{"formula": "wurtzite AlN", "sg": "P63mc", "case": "S on N's site next to a vacancy of Al, charge 0, spin 1, about Cs symmetry, nucleus: Al with 4 N at 1.87 to 1.89 Å, 1.88 Å from the atom with the most spin, mean of 2 alike", "xc": "r²SCAN on HSE06 geometries", "quadrupole coupling eQVzz/h of ²⁷Al [MHz]": 3.11, "net spin on the atom (in its Voronoi cell) [electrons]": -0.001}